Calculated properties

GaIn<sub>4</sub>Sn<sub>4</sub> (space group P2/m, monoclinic); DFT-r2SCAN; computed energy gap including spin-orbit interaction 0.00 eV
Mn<sub>9</sub>ScTa<sub>2</sub> (space group R-3m, rhombohedral); DFT-r2SCAN; computed energy gap including spin-orbit interaction 0.00 eV
LaAuN (space group P4/nmm); DFT-HSE06; computed energy gap including spin-orbit interaction 0.00 eV
Nb<sub>6</sub>PtTi (space group Amm2, orthorhombic); DFT-r2SCAN; computed energy gap including spin-orbit interaction 0.00 eV